Calculated properties

rVV10 gives strontium dithionate (R3) a bulk modulus of 10 GPa.

HSE06 predicts that ordered Hf0.5Ti0.5IrAuGa (P-4m2) has a volume of 16 Å³/atom.

PBEsol gives HfRu3B (Pm-3m) a bulk modulus of 263 GPa.

HSE06 predicts that SrNi2Si2N (I4/mmm) (+3% uniaxial strain along [100]) has a theoretical band gap of 0.0 eV.